ordered In0.5Ga0.5P in P3m1, uniaxial [0001] strain of +1.2% by GFN1-xTB (tight binding) → E(ε) − E(0) 1.368 meV atom⁻¹, uniaxial tensile stress (negative in compression) 1.513 GPa
ordered Sn0.25Si0.75 in P3m1, biaxially strained by +1% in the (0001) plane by PET-MAD-S 1.6 (machine-learned potential) → E(ε) − E(0) 2.343 meV atom⁻¹, half-trace of the in-plane stress tensor (compression negative) 1.570 GPa